Calculated properties

Crystal, Space group, Method, Shear modulus (Hill average) [GPa], Young's modulus (Hill average) [GPa], Elastic constant C11 [GPa], Elastic constant C12 [GPa], Elastic constant C13 [GPa], Elastic constant C33 [GPa]
TiNi₄Pt₅, No. 123, PET-OMat-S (machine-learned potential), 79.50, 211.1, 315.8, 137.3, 167.3, 264.4